Calculated properties

| Formula | Symmetry | System | Theory | Result |
|---|---|---|---|---|
| RuCu2 | I4/mmm | on the lattice of RuAl2 | PBE | density of states within about 0.2 eV of the Fermi level 1.119 states/eV per atom; mean Fermi velocity 2.919 10⁵ m/s; spin polarisation near the Fermi level -36.37 %; largest spin moment on one atom 1.115 μB |
| orthorhombic MoTiGe₂Si₂ | F222, No. 22 | - | r²SCAN | density of states within about 0.2 eV of the Fermi level 0.387 states/eV per atom; shear modulus (Hill average) 110.3 GPa; Young's modulus (Hill average) 267.7 GPa; Drude plasma energy (mean over directions) 3.227 eV; resistivity times mean free path, ρλ (mean over directions) 20.70 10⁻¹⁶ Ω m²; Poisson's ratio (Hill average) 0.214 |
| face-centered cubic rhenium | - | - | LDA | density of states within about 0.2 eV of the Fermi level 0.841 states/eV per atom; mean Fermi velocity 7.562 10⁵ m/s |
| AlB2-type hafnium diboride | P6/mmm, No. 191 | uniaxial strain ∥ [0001]: -1.6% | LDA (VWN) | density of states within about 0.2 eV of the Fermi level 0.105 states/eV per atom |